Relaxed structures from a DFT study of one Ne atom in amorphous GeS2

They can include metastable forms, forms that only their symmetry keeps from distorting, and reference structures, such as a clean host or a free molecule. Many lattices were held, and may come from another functional. Learned potentials proposed many of the starting structures, and made any amorphous part.

A cell of the film with one added Ne (34 Ge, 1 Ne and 68 S atoms), relaxed in r2SCAN+rVV10:
103
Lattice="14.2272 -0.506 -0.2694 -0.4962 14.2241 -0.0402 -0.2698 -0.0432 13.937" pbc="T T T"
Ge 9.928 1.565 0.112
Ge 12.777 3.235 0.196
Ge 2.488 8.916 0.184
Ge 6.877 1.443 0.315
S 8.557 10.116 0.728
S 13.569 1.222 0.784
Ne 10.784 12.752 0.772
S 4.767 1.52 0.922
S -0.085 5.416 1.093
S 8.678 6.369 1.136
S 11.836 8.649 1.249
S 10.908 3.308 1.381
Ge 11.028 6.156 1.532
S 5.732 8.125 1.54
S 5.491 11.885 1.626
S 8.358 1.077 1.835
Ge 7.962 8.269 1.901
S 5.413 4.942 1.986
S -0.325 12.195 2.124
S 2.658 9.47 2.37
Ge 4.858 9.907 2.476
Ge 4.539 3 2.586
S 2.334 2.655 2.696
Ge 12.566 10.215 2.776
S 2.097 6.259 3.617
S 10.707 10.956 3.737
Ge 1.197 11.414 3.721
S 11.399 6.304 3.847
Ge 5.927 12.275 3.762
S 12.009 0.21 3.939
S 13.608 3.475 3.886
S 8.085 12.691 3.961
Ge 6.202 4.921 4.098
S 8.302 8.517 4.081
Ge 1.603 4.154 4.166
S 8.387 4.717 4.393
S -0.257 9.684 4.373
S 4.64 13.922 4.481
S 5.515 2.858 4.575
S 5.315 10.3 4.612
Ge 9.436 6.682 4.692
Ge 11.423 12.548 5.11
Ge 13.09 1.738 5.188
S 5.404 6.578 5.367
Ge 3.216 6.193 5.544
S 13.377 11.987 6.04
S 8.289 1.29 6.061
Ge 8.133 13.301 6.092
S 2.538 4.16 6.199
S 0.717 1.387 6.385
S 11.489 2.444 6.558
Ge 4.793 13.464 6.653
S 9.492 7.421 6.835
S 2.488 7.84 6.877
S 2.907 12.328 6.889
S 10.084 12.666 6.925
S 13.049 5.887 6.987
S 13.547 13.667 7.221
S 6.57 12.238 7.266
S 7.016 4.063 7.604
Ge 7.178 1.863 7.886
Ge 12.419 3.945 7.913
S 5.102 1.015 7.999
Ge 11.209 6.638 8.013
S 5.722 8.403 8.244
Ge 3.758 7.493 8.669
S 10.715 4.734 9.116
S 3.82 5.305 9.069
S 0.754 11.035 9.078
Ge 2.636 12.228 9.082
S -0.199 3.304 9.23
S 11.988 8.278 9.365
S 8.577 9.363 9.433
Ge 5.924 4.674 9.456
S 8.45 1.369 9.682
S 2.567 -0.049 10.036
S 4.561 11.576 10.035
Ge 6.883 8.091 10.11
S 2.618 8.393 10.36
S 7.343 5.952 10.619
S 5.206 2.946 10.694
Ge 10.318 8.848 10.724
S 0.259 11.169 11.062
S 13.388 -0.14 11.188
Ge 7.018 1.819 11.303
Ge -0.295 4.031 11.311
S 0.028 6.215 11.255
Ge 4.08 9.787 11.25
Ge 0.539 13.368 11.399
S 11.934 3.152 11.981
S 5.968 8.891 11.971
S 10.882 10.587 12.042
S 9.738 7.443 12.362
S 6.454 0.018 12.469
S 1.369 3.095 12.451
S 7.767 3.047 13.072
Ge 0.26 1.274 13.185
S 3.252 10.583 13.159
Ge 0.541 6.588 13.368
S 1.213 13.846 13.481
S 0.07 8.758 13.633
Ge 10.075 9.265 13.653
S 2.756 6.743 13.767

A cell of the film with one added Ne (34 Ge, 1 Ne and 68 S atoms), relaxed in r2SCAN+rVV10:
103
Lattice="14.2272 -0.506 -0.2694 -0.4962 14.2241 -0.0402 -0.2698 -0.0432 13.937" pbc="T T T"
Ge 9.97 1.561 0.133
Ge 12.743 3.381 0.133
Ge 6.926 1.355 0.326
Ge 2.563 8.947 0.283
S 8.608 10.055 0.683
S 13.523 1.384 0.756
S 4.813 1.424 0.922
S -0.067 5.47 1.091
S 8.684 6.279 1.103
S 11.755 12.378 1.122
S 10.89 3.415 1.343
S 11.803 8.675 1.323
Ge 11.025 6.125 1.485
S 5.774 8.062 1.523
S 5.644 11.807 1.655
S 8.416 1.017 1.848
Ge 7.995 8.201 1.845
S 5.446 4.868 1.979
S 2.73 9.559 2.411
Ge 12.047 10.645 2.436
Ge -0.43 13.524 2.393
Ge 4.925 9.843 2.498
Ge 4.588 2.917 2.575
S 2.378 2.598 2.692
S -0.073 11.406 3.257
S 2.118 6.195 3.665
S 11.435 6.208 3.79
Ge 6.026 12.195 3.796
S 13.683 3.309 3.96
S 8.339 8.424 4.028
S 8.183 12.636 4.019
S 12.282 -0.033 4.064
Ge 6.243 4.841 4.089
Ge 1.672 4.074 4.196
S 10.816 10.585 4.306
S 8.428 4.629 4.384
S 4.675 13.808 4.505
S 5.567 2.77 4.56
Ge 9.476 6.597 4.646
S 5.428 10.216 4.634
Ge 13.263 1.594 5.319
S 5.456 6.504 5.361
Ge 11.501 12.391 5.388
Ge 3.271 6.119 5.574
Ne 13.524 8.725 5.712
S 8.304 1.246 6.079
Ge 8.162 13.261 6.14
S 2.628 4.069 6.215
S 13.385 11.919 6.471
S 0.858 1.271 6.594
S 11.583 2.282 6.599
Ge 4.822 13.397 6.684
S 9.534 7.372 6.775
S 13.06 5.793 6.91
S 2.535 7.753 6.916
S 2.91 12.329 6.997
S 10.088 12.728 7.1
S 6.602 12.179 7.298
S 13.57 13.673 7.501
S 7.016 4.018 7.626
Ge 7.203 1.821 7.907
Ge 12.451 3.878 7.891
S 5.139 0.956 8.025
Ge 11.241 6.574 7.951
S 5.776 8.288 8.256
Ge 3.802 7.418 8.71
S 10.724 4.672 9.05
S 3.837 5.232 9.131
S -0.117 3.344 9.243
S 0.864 11.002 9.192
Ge 2.741 12.203 9.206
S 12.041 8.206 9.297
S 8.631 9.246 9.398
Ge 5.943 4.601 9.497
S 8.496 1.332 9.691
S 4.698 11.497 10.039
Ge 6.94 7.998 10.122
S 2.687 -0.114 10.267
S 2.699 8.35 10.401
S 5.237 2.86 10.726
S 7.371 5.861 10.666
Ge 10.383 8.76 10.682
S 0.232 11.149 11.133
S 13.395 -0.121 11.18
Ge 7.061 1.743 11.318
Ge -0.257 4.096 11.309
S 0.088 6.273 11.273
Ge 4.173 9.737 11.286
Ge 0.522 13.337 11.488
S 11.935 3.256 11.919
S 6.06 8.825 11.988
S 10.945 10.496 11.998
S 9.821 7.352 12.326
S 6.532 -0.072 12.48
S 1.38 3.11 12.462
S 7.791 2.98 13.088
Ge 0.21 1.331 13.184
S 3.329 10.576 13.162
Ge 0.593 6.66 13.392
Ge 10.125 9.184 13.608
S 1.054 13.829 13.631
S 0.132 8.812 13.71
S 2.794 6.765 13.81

A cell of the film with one added Ne (34 Ge, 1 Ne and 68 S atoms), relaxed in r2SCAN+rVV10:
103
Lattice="14.2272 -0.506 -0.2694 -0.4962 14.2241 -0.0402 -0.2698 -0.0432 13.937" pbc="T T T"
Ge 9.919 1.55 0.132
Ge 12.777 3.226 0.187
Ge 2.497 8.911 0.186
Ge 6.865 1.459 0.325
S 8.574 10.104 0.718
S 13.562 1.21 0.774
S 4.756 1.53 0.931
S -0.086 5.408 1.086
S 8.676 6.355 1.128
S 11.843 8.637 1.25
S 10.911 3.302 1.377
Ge 11.027 6.137 1.518
S 5.74 8.126 1.535
S 5.501 11.882 1.633
S 8.339 1.096 1.853
Ge 7.97 8.259 1.893
S 5.408 4.947 1.994
S -0.317 12.185 2.111
S 2.666 9.467 2.372
Ge 4.867 9.903 2.481
Ge 4.532 3.007 2.597
S 2.327 2.666 2.707
Ge 12.565 10.215 2.766
S 2.091 6.27 3.622
S 10.703 10.981 3.703
Ge 1.193 11.41 3.724
S 11.405 6.281 3.831
Ge 5.929 12.273 3.771
S 12.01 0.218 3.937
S 13.604 3.48 3.893
S 8.084 12.7 3.974
Ge 6.201 4.927 4.104
S 8.317 8.512 4.069
Ge 1.597 4.166 4.174
S 8.385 4.714 4.399
S -0.269 9.687 4.376
S 4.638 13.921 4.481
S 5.507 2.867 4.586
S 5.323 10.294 4.618
Ge 9.447 6.675 4.68
Ge 11.416 12.554 5.101
Ge 13.091 1.74 5.19
S 5.402 6.591 5.364
Ge 3.215 6.204 5.546
S 13.369 11.987 6.033
S 8.287 1.302 6.071
Ge 8.13 13.313 6.103
S 2.533 4.174 6.206
S 0.72 1.384 6.383
S 11.492 2.435 6.567
Ge 4.789 13.471 6.654
S 9.518 7.431 6.815
S 2.493 7.854 6.882
S 2.907 12.328 6.883
S 10.084 12.671 6.924
S 13.063 5.876 6.977
S 13.546 13.665 7.217
S 6.568 12.253 7.28
S 7.009 4.075 7.621
Ge 7.166 1.874 7.89
Ge 12.422 3.942 7.911
S 5.089 1.026 7.993
Ge 11.226 6.639 7.999
S 5.731 8.395 8.249
Ge 3.761 7.493 8.672
S 10.719 4.741 9.108
S 3.806 5.304 9.063
S 0.757 11.025 9.072
Ge 2.632 12.228 9.076
S -0.196 3.3 9.227
S 12.012 8.275 9.355
S 8.607 9.313 9.409
Ge 5.906 4.674 9.471
S 8.433 1.369 9.686
S 2.556 -0.05 10.027
S 4.558 11.586 10.031
Ge 6.892 8.088 10.117
S 2.636 8.393 10.373
S 5.19 2.945 10.708
S 7.3 5.949 10.664
Ge 10.341 8.825 10.718
Ne 7.986 12.281 10.69
S 0.269 11.157 11.059
S 13.385 -0.156 11.183
Ge 7.006 1.823 11.31
Ge -0.295 4.026 11.308
S 0.034 6.209 11.252
Ge 4.094 9.797 11.252
Ge 0.538 13.357 11.393
S 11.931 3.146 11.973
S 6.006 8.948 11.965
S 10.892 10.571 12.034
S 1.366 3.084 12.449
S 9.757 7.425 12.358
S 6.432 0.03 12.482
S 7.768 3.047 13.076
Ge 0.256 1.262 13.177
S 3.262 10.581 13.165
Ge 0.545 6.584 13.365
S 1.213 13.837 13.474
S 0.078 8.754 13.634
Ge 10.091 9.248 13.647
S 2.76 6.735 13.768

A cell of the film with one added Ne (34 Ge, 1 Ne and 68 S atoms), relaxed in r2SCAN+rVV10:
103
Lattice="14.2272 -0.506 -0.2694 -0.4962 14.2241 -0.0402 -0.2698 -0.0432 13.937" pbc="T T T"
Ge 9.933 1.525 0.175
Ge 12.765 3.232 0.212
Ge 2.467 8.915 0.186
Ge 6.874 1.474 0.309
S 8.556 10.128 0.724
S 13.572 1.222 0.792
S 4.757 1.58 0.887
S -0.108 5.422 1.108
S 8.668 6.378 1.12
S 11.824 8.636 1.236
S 10.905 3.294 1.41
Ge 11.012 6.149 1.532
S 5.728 8.128 1.524
S 5.461 11.884 1.631
S 8.311 1.097 1.867
Ge 7.958 8.277 1.894
S 5.375 4.966 2.045
S -0.302 12.172 2.093
S 2.642 9.454 2.374
Ge 4.84 9.898 2.469
Ge 4.534 3 2.605
S 2.333 2.631 2.729
Ge 12.576 10.207 2.747
S 2.103 6.241 3.64
S 10.713 10.981 3.672
Ge 1.201 11.401 3.717
S 11.391 6.312 3.846
Ge 5.91 12.256 3.768
S 12.005 0.214 3.946
S 13.608 3.478 3.911
S 8.073 12.649 3.952
Ge 6.201 4.905 4.136
S 8.297 8.525 4.074
Ge 1.604 4.138 4.193
S 8.393 4.721 4.381
S -0.268 9.681 4.368
S 4.638 13.903 4.507
S 5.535 2.827 4.581
S 5.295 10.278 4.608
Ge 9.428 6.691 4.693
Ge 11.431 12.534 5.088
Ge 13.079 1.738 5.203
S 5.41 6.551 5.421
Ge 3.218 6.175 5.567
S 13.389 11.975 6.014
S 8.304 1.236 6.056
Ge 8.14 13.248 6.085
S 2.544 4.142 6.223
S 0.704 1.385 6.406
S 11.476 2.445 6.571
Ge 4.806 13.433 6.675
S 9.479 7.433 6.837
S 2.479 7.828 6.885
S 2.92 12.297 6.912
S 10.094 12.609 6.905
S 13.03 5.893 6.986
S 13.537 13.644 7.216
S 6.581 12.195 7.271
S 7.058 4.016 7.558
Ge 7.208 1.823 7.884
Ge 12.406 3.952 7.919
S 5.132 0.981 8.028
Ge 11.194 6.647 8.016
S 5.71 8.485 8.22
Ge 3.777 7.518 8.661
S 10.707 4.744 9.126
S 3.889 5.331 9.064
S 0.756 11.032 9.098
Ge 2.642 12.217 9.105
S -0.211 3.317 9.242
Ge 5.999 4.692 9.403
S 11.978 8.297 9.354
S 8.577 9.458 9.429
S 8.493 1.352 9.678
S 2.568 -0.048 10.031
Ge 6.905 8.136 10.056
S 4.565 11.581 10.075
S 7.492 6.003 10.429
S 2.622 8.39 10.355
S 5.278 2.99 10.679
Ge 10.313 8.89 10.709
S 0.252 11.181 11.079
S 13.393 -0.125 11.188
Ge 7.065 1.827 11.297
Ge -0.321 4.045 11.322
S -0.02 6.232 11.268
Ge 4.09 9.767 11.258
Ge 0.542 13.381 11.402
S 11.913 3.149 11.998
S 5.971 8.831 11.95
S 10.891 10.61 12.048
S 9.726 7.473 12.335
S 6.445 0.045 12.464
S 1.353 3.122 12.46
Ne 5.522 5.534 12.934
S 7.832 3.036 13.07
Ge 0.261 1.289 13.187
S 3.26 10.564 13.165
Ge 0.501 6.601 13.379
S 1.223 13.868 13.479
S 0.049 8.776 13.634
Ge 10.071 9.277 13.644
S 2.714 6.737 13.776

A cell of the film with one added Ne (34 Ge, 1 Ne and 68 S atoms), relaxed in r2SCAN+rVV10:
103
Lattice="14.2272 -0.506 -0.2694 -0.4962 14.2241 -0.0402 -0.2698 -0.0432 13.937" pbc="T T T"
Ge 9.923 1.53 0.146
Ge 12.771 3.229 0.174
Ge 2.504 8.916 0.19
Ge 6.872 1.478 0.275
S 13.551 1.203 0.732
S 8.59 10.105 0.696
S 4.751 1.611 0.816
S -0.082 5.401 1.082
S 8.678 6.353 1.099
S 11.846 8.616 1.239
S 10.911 3.298 1.377
Ge 11.024 6.117 1.501
S 5.752 8.132 1.516
S 5.555 11.874 1.623
S 8.302 1.115 1.844
Ge 7.983 8.259 1.868
S 5.393 4.985 1.977
S -0.267 12.124 2.22
Ne 2.596 13.475 2.225
S 2.69 9.475 2.374
Ge 4.535 3.026 2.539
Ge 4.89 9.906 2.474
S 2.333 2.671 2.668
Ge 12.563 10.156 2.792
S 2.091 6.272 3.615
S 10.706 10.962 3.7
S 11.398 6.261 3.816
Ge 5.974 12.265 3.761
S 12.042 0.2 3.917
S 13.618 3.466 3.877
Ge 1.164 11.28 3.87
S 8.327 8.509 4.045
S 8.125 12.705 3.958
Ge 6.199 4.926 4.08
Ge 1.611 4.16 4.15
S 8.382 4.711 4.37
S -0.33 9.56 4.412
S 5.524 2.849 4.521
S 4.702 13.92 4.489
S 5.354 10.293 4.611
Ge 9.443 6.669 4.665
Ge 11.44 12.537 5.084
Ge 13.113 1.725 5.176
S 5.408 6.576 5.364
Ge 3.219 6.198 5.535
S 8.311 1.298 6.046
S 13.386 11.956 6.023
Ge 8.168 13.311 6.089
S 2.554 4.157 6.179
S 0.744 1.364 6.366
S 11.511 2.427 6.547
Ge 4.839 13.457 6.657
S 9.499 7.425 6.802
S 13.05 5.891 6.938
S 2.494 7.843 6.875
S 2.961 12.308 6.874
S 10.122 12.678 6.912
S 13.572 13.641 7.195
S 6.62 12.24 7.272
S 7.026 4.071 7.584
Ge 7.202 1.873 7.87
Ge 12.43 3.954 7.881
S 5.132 1.011 7.995
Ge 11.219 6.645 7.976
S 5.736 8.416 8.235
Ge 3.774 7.499 8.661
S 0.797 11.006 9.023
S 10.728 4.743 9.084
S 3.837 5.309 9.052
Ge 2.665 12.219 9.064
S -0.177 3.34 9.208
S 12.008 8.289 9.318
Ge 5.942 4.683 9.44
S 8.601 9.368 9.415
S 8.487 1.382 9.656
S 2.562 -0.054 9.986
S 4.581 11.585 10.043
Ge 6.904 8.103 10.097
S 2.643 8.389 10.363
S 7.362 5.962 10.6
S 5.24 2.956 10.687
Ge 10.349 8.846 10.696
S 0.227 11.171 10.984
S 13.357 -0.114 11.091
Ge 7.059 1.829 11.278
Ge -0.305 4.051 11.293
S 0.016 6.236 11.256
Ge 4.1 9.789 11.252
Ge 0.496 13.372 11.309
S 11.919 3.172 11.96
S 5.997 8.904 11.962
S 10.922 10.574 12.028
S 9.775 7.431 12.327
S 6.474 0.033 12.443
S 1.351 3.089 12.424
S 7.823 3.047 13.043
Ge 0.219 1.265 13.115
S 3.257 10.585 13.153
Ge 0.536 6.599 13.369
S 1.14 13.815 13.403
S 0.083 8.77 13.647
Ge 10.107 9.245 13.63
S 2.753 6.739 13.762

A cell of the film with one added Ne (34 Ge, 1 Ne and 68 S atoms), relaxed in r2SCAN+rVV10:
103
Lattice="14.2272 -0.506 -0.2694 -0.4962 14.2241 -0.0402 -0.2698 -0.0432 13.937" pbc="T T T"
Ge 2.487 8.842 0.215
Ge 6.973 1.539 0.317
Ge 9.967 1.621 0.278
Ge 12.75 3.271 0.257
S 8.543 10.152 0.746
S 13.48 1.228 0.814
S 4.824 1.567 0.785
S -0.069 5.407 1.133
S 8.694 6.403 1.137
S 11.84 8.703 1.236
S 10.932 3.394 1.505
Ge 11.044 6.194 1.538
S 5.736 8.128 1.547
S 5.414 11.881 1.665
Ge 7.962 8.293 1.911
S 8.326 1.244 1.962
S 5.431 4.95 1.954
S -0.284 12.205 2.242
S 2.643 9.406 2.399
Ge 4.566 2.989 2.509
Ge 4.832 9.882 2.507
S 2.363 2.619 2.642
Ge 12.557 10.222 2.806
S 2.127 6.204 3.619
S 10.687 10.986 3.722
Ge 1.192 11.326 3.827
Ge 5.876 12.258 3.799
S 13.65 3.451 3.918
S 11.409 6.349 3.853
S 12.015 0.209 3.967
S 8.04 12.676 3.958
Ge 6.226 4.895 4.064
S 8.295 8.529 4.092
Ge 1.647 4.092 4.153
S 8.412 4.719 4.373
S -0.317 9.626 4.408
S 5.56 2.812 4.49
S 4.6 13.904 4.538
S 5.287 10.274 4.644
Ge 9.437 6.696 4.695
Ge 11.407 12.544 5.127
Ge 13.089 1.732 5.225
S 5.427 6.532 5.362
Ge 3.245 6.129 5.544
S 8.273 1.264 6.048
S 13.347 11.964 6.077
Ge 8.113 13.277 6.092
S 2.606 4.077 6.176
S 0.692 1.371 6.461
S 11.459 2.467 6.547
Ge 4.794 13.461 6.712
S 9.473 7.436 6.839
S 2.485 7.751 6.888
S 2.884 12.365 6.947
S 10.06 12.648 6.932
S 13.024 5.898 7.013
S 6.565 12.207 7.28
S 13.5 13.641 7.264
S 7.016 4.056 7.572
Ge 7.233 1.87 7.902
Ge 12.37 3.957 7.926
Ge 11.183 6.658 8.03
S 5.172 0.989 8.101
S 5.708 8.384 8.233
Ge 3.764 7.439 8.679
S 10.672 4.756 9.128
S 3.862 5.259 9.117
S 0.734 11.008 9.106
Ge 2.603 12.221 9.137
S -0.284 3.29 9.265
S 11.968 8.303 9.373
S 8.559 9.411 9.429
Ge 5.985 4.666 9.458
S 8.617 1.474 9.645
S 2.493 -0.061 10.081
Ge 6.892 8.097 10.088
S 4.536 11.541 10.057
S 2.603 8.352 10.35
S 7.42 5.969 10.57
S 5.367 2.932 10.743
Ge 10.298 8.892 10.725
Ge 13.851 3.523 11.072
S 0.187 11.16 11.075
S 13.277 -0.133 11.156
Ge 7.26 1.919 11.33
S -0.012 6.204 11.275
Ge 4.063 9.738 11.259
Ge 0.428 13.363 11.409
S 11.858 3.204 12.05
S 5.956 8.837 11.962
S 10.851 10.638 12.042
S 9.723 7.491 12.368
S 6.877 0.082 12.5
S 1.272 3.057 12.473
Ne 3.698 13.29 12.629
S 7.908 3.166 13.122
Ge 0.112 1.26 13.187
S 3.242 10.498 13.184
Ge 0.528 6.557 13.382
S 0.998 13.804 13.53
S 0.07 8.722 13.66
Ge 10.058 9.314 13.658
S 2.745 6.676 13.765

A cell of the film with one added Ne (34 Ge, 1 Ne and 68 S atoms), relaxed in r2SCAN+rVV10:
103
Lattice="13.929 0.1517 0.3745 0.147 13.489 0.2666 0.3714 0.2651 14.7419" pbc="T T T"
S 8.288 0.455 0.32
Ge 8.753 6.3 0.497
Ge 6.332 1.292 0.712
S 1.342 10.839 0.932
S 12.039 2.135 0.986
S 3.121 2.825 1.005
S 10.039 7.809 1.535
S 4.714 5.818 1.726
Ge 2.674 6.713 1.8
S 13.165 8.386 2.161
S 8.32 5.008 2.282
S 1.074 0.743 2.634
Ge 0.918 9.439 2.605
S 1.299 5.201 2.696
Ge 12.804 1.053 2.789
S 11.845 12.613 2.802
S 6.001 1.859 2.855
S 11.862 5.029 2.859
Ge 10 6.223 3.107
S 2.818 8.428 3.212
Ge 13.386 6.539 3.373
S 7.206 8.848 3.363
S 4.878 11.731 4.143
S 8.165 12.44 4.221
S 10.711 9.795 4.26
S 6.027 7.522 4.402
Ge 6.204 13.522 4.353
S 3.113 2.998 4.492
S 0.441 10.591 4.472
Ge 6.838 10.694 4.561
Ge 12.252 11.359 4.592
Ge 1.375 1.628 4.663
S 12.008 1.802 4.763
Ne 8.573 2.981 4.917
S 9.625 6.717 5.252
S 13.488 3.02 5.486
S 13.318 7.176 5.51
Ge 11.32 8.13 5.588
S 5.815 1.012 6.095
S 2.123 13.324 6.117
S 5.457 4.699 6.172
Ge 3.414 3.846 6.525
S 11.694 12.402 6.509
Ge 6.22 8.1 6.587
S 7.215 10.07 6.68
S 1.931 5.492 6.837
Ge 3.804 0.519 6.933
S 4.093 8.583 7.142
S 9.598 3.879 7.842
S 11.277 8.601 7.764
S 7.442 6.882 8.03
Ge 11.608 10.775 8.019
S 3.226 2.321 8.145
Ge 3.085 6.9 8.153
S 4.472 12.113 8.227
Ge 6.076 5.143 8.264
S 8.354 0.431 9.024
S 13.7 10.823 9.056
S 11.96 0.753 9.313
Ge 8.516 2.616 9.341
S 12.731 4.461 9.322
S 1.467 7.928 9.328
S 4.358 5.731 9.536
S 6.441 3.371 9.561
S 10.099 10.994 9.596
Ge 10.568 4.591 9.731
Ge 13.726 12.852 9.725
Ge 3.149 11.787 9.979
S 1.579 13.447 10.288
S 1.717 4.551 10.448
S 9.842 6.593 10.36
Ge 10.259 13.076 10.411
Ge 2.557 9.439 10.57
S 4.562 8.643 10.988
S 9.775 3.02 11.123
Ge 13.51 4.603 11.415
S 7.483 10.077 11.646
S 4.458 12.312 11.73
S 3.758 2.21 12.109
Ge 5.344 10.316 12.226
S 12.89 2.632 12.314
S 13.06 6.611 12.281
Ge 2.703 4.153 12.386
Ge 10.837 6.775 12.357
S 1.365 9.982 12.401
S 10.49 13.05 12.551
S 4.321 5.57 12.927
S 10.641 8.912 12.931
Ge 8.199 12.868 13.433
Ge 8.511 9.378 13.528
S 10.179 5.227 13.819
S 1.112 4.377 13.953
S 1.411 0.582 14.087
Ge 3.473 1.496 14.191
Ge 14.051 2.554 14.225
S 7.411 7.548 14.229
Ge 2.639 9.657 14.229
S 6.814 3.55 14.405
S 4.854 10.016 14.375
S 2.169 7.525 14.571
Ge 4.888 4.548 14.841
S 8.605 11.031 14.928
S 5.241 13.581 15.016

A cell of the film with one added Ne (34 Ge, 1 Ne and 68 S atoms), relaxed in r2SCAN+rVV10:
103
Lattice="13.929 0.1517 0.3745 0.147 13.489 0.2666 0.3714 0.2651 14.7419" pbc="T T T"
S 8.274 0.453 0.307
Ge 8.751 6.308 0.499
Ge 6.317 1.289 0.703
S 1.338 10.836 0.931
S 12.044 2.142 1.001
S 3.116 2.825 0.996
S 10.043 7.815 1.534
S 4.705 5.817 1.719
Ge 2.664 6.709 1.796
S 13.16 8.385 2.162
S 8.302 5.029 2.286
S 1.091 0.749 2.629
Ge 0.914 9.437 2.604
S 1.289 5.198 2.696
Ge 12.817 1.068 2.806
S 5.965 1.848 2.843
S 11.852 12.63 2.819
S 11.849 5.027 2.868
Ne 9.372 1.866 3.136
Ge 9.991 6.231 3.111
S 2.814 8.423 3.208
Ge 13.375 6.536 3.374
S 7.199 8.838 3.358
S 4.874 11.722 4.14
S 8.16 12.431 4.195
S 10.714 9.808 4.266
Ge 6.2 13.513 4.34
S 6.025 7.514 4.406
S 3.145 3.011 4.485
S 0.446 10.59 4.473
Ge 6.836 10.687 4.551
Ge 12.26 11.366 4.601
Ge 1.416 1.633 4.655
S 12.052 1.811 4.798
S 9.616 6.736 5.252
S 13.539 3.03 5.496
S 13.313 7.177 5.51
Ge 11.318 8.138 5.59
S 5.836 1.001 6.087
S 2.154 13.324 6.103
S 5.472 4.704 6.179
Ge 3.428 3.852 6.524
S 11.708 12.404 6.522
Ge 6.224 8.101 6.589
S 7.219 10.071 6.671
S 1.94 5.494 6.833
Ge 3.826 0.521 6.931
S 4.097 8.589 7.143
S 9.586 3.87 7.84
S 11.277 8.603 7.767
S 7.442 6.891 8.042
Ge 11.611 10.774 8.027
S 3.237 2.323 8.137
Ge 3.088 6.905 8.151
S 4.486 12.118 8.236
Ge 6.079 5.149 8.273
S 8.346 0.43 9.031
S 13.7 10.822 9.072
S 11.955 0.753 9.324
Ge 8.506 2.614 9.347
S 12.724 4.452 9.318
S 1.467 7.931 9.324
S 4.356 5.737 9.539
S 6.436 3.379 9.576
S 10.098 10.995 9.601
Ge 10.563 4.584 9.727
Ge 13.723 12.853 9.735
Ge 3.149 11.793 9.978
S 1.581 13.455 10.282
S 1.71 4.546 10.441
S 9.838 6.587 10.359
Ge 10.253 13.077 10.416
Ge 2.554 9.444 10.567
S 4.56 8.649 10.982
S 9.771 3.018 11.125
Ge 13.504 4.598 11.412
S 7.479 10.079 11.641
S 4.45 12.314 11.737
S 3.751 2.207 12.104
Ge 5.34 10.318 12.226
S 12.88 2.633 12.322
S 13.056 6.61 12.272
Ge 2.698 4.151 12.379
Ge 10.834 6.771 12.356
S 1.362 9.983 12.399
S 10.478 13.05 12.556
S 4.315 5.57 12.918
S 10.638 8.91 12.926
Ge 8.185 12.863 13.427
Ge 8.508 9.377 13.521
S 10.18 5.23 13.826
S 1.11 4.38 13.948
S 1.402 0.582 14.084
Ge 3.464 1.494 14.185
Ge 14.046 2.557 14.23
S 7.41 7.547 14.221
Ge 2.634 9.654 14.227
S 6.807 3.548 14.399
S 4.85 10.008 14.373
S 2.159 7.524 14.569
Ge 4.882 4.548 14.832
S 8.596 11.028 14.922
S 5.231 13.576 15.003

A cell of the film with one added Ne (34 Ge, 1 Ne and 68 S atoms), relaxed in r2SCAN+rVV10:
103
Lattice="13.929 0.1517 0.3745 0.147 13.489 0.2666 0.3714 0.2651 14.7419" pbc="T T T"
S 8.297 0.455 0.316
Ge 8.763 6.294 0.512
Ge 6.338 1.285 0.715
S 1.344 10.828 0.943
S 12.054 2.13 1.002
S 3.127 2.816 1.006
S 10.044 7.807 1.55
S 4.716 5.81 1.73
Ge 2.674 6.7 1.809
S 13.17 8.376 2.173
S 8.322 5.007 2.297
S 1.093 0.734 2.639
Ge 0.923 9.428 2.617
S 1.3 5.187 2.707
Ge 12.821 1.049 2.803
S 11.854 12.613 2.819
S 6.003 1.845 2.858
S 11.86 5.022 2.878
Ge 10.001 6.222 3.125
S 2.823 8.414 3.222
Ge 13.388 6.529 3.386
S 7.174 8.817 3.355
S 4.856 11.718 4.135
S 8.147 12.406 4.181
S 10.717 9.796 4.275
Ge 6.194 13.499 4.344
S 6.028 7.479 4.42
S 3.14 2.992 4.499
S 0.449 10.582 4.483
Ge 6.814 10.671 4.539
Ge 12.262 11.356 4.606
Ge 1.4 1.626 4.665
S 12.035 1.802 4.78
Ne 8.642 2.271 4.965
S 9.623 6.727 5.266
S 13.518 3.026 5.484
S 13.322 7.169 5.522
Ge 11.326 8.128 5.601
S 5.822 0.975 6.097
S 2.123 13.321 6.127
S 5.482 4.683 6.192
Ge 3.435 3.836 6.537
S 11.709 12.399 6.524
Ge 6.219 8.094 6.595
S 7.203 10.068 6.663
S 1.946 5.479 6.837
Ge 3.81 0.503 6.939
S 4.093 8.58 7.152
S 11.283 8.598 7.776
S 9.597 3.873 7.851
Ge 11.607 10.772 8.033
S 7.441 6.895 8.054
S 3.243 2.308 8.152
Ge 3.085 6.895 8.157
S 4.468 12.099 8.243
Ge 6.084 5.148 8.284
S 8.349 0.433 9.035
S 13.691 10.816 9.088
S 11.954 0.75 9.321
S 12.734 4.45 9.329
S 1.464 7.918 9.332
Ge 8.515 2.616 9.356
S 4.356 5.729 9.545
S 6.45 3.389 9.599
S 10.086 10.995 9.598
Ge 10.573 4.581 9.739
Ge 13.72 12.849 9.746
Ge 3.141 11.781 9.994
S 1.576 13.446 10.3
S 9.845 6.583 10.373
Ge 10.254 13.074 10.42
S 1.72 4.536 10.45
Ge 2.55 9.43 10.579
S 4.559 8.641 10.99
S 9.783 3.013 11.134
Ge 13.514 4.592 11.423
S 7.48 10.068 11.655
S 4.449 12.303 11.748
S 3.771 2.2 12.113
Ge 5.34 10.307 12.236
S 12.891 2.625 12.328
S 13.066 6.604 12.283
Ge 2.713 4.142 12.387
Ge 10.843 6.765 12.369
S 1.36 9.966 12.413
S 10.494 13.039 12.559
S 4.327 5.565 12.929
S 10.644 8.905 12.939
Ge 8.204 12.86 13.439
Ge 8.513 9.368 13.535
S 10.199 5.222 13.84
S 1.126 4.367 13.957
S 1.419 0.572 14.087
Ge 3.481 1.486 14.193
Ge 14.059 2.546 14.234
S 7.422 7.531 14.23
Ge 2.637 9.643 14.24
S 6.82 3.544 14.41
S 4.853 9.997 14.383
S 2.164 7.512 14.583
Ge 4.893 4.541 14.843
S 8.604 11.02 14.936
S 5.25 13.572 15.016
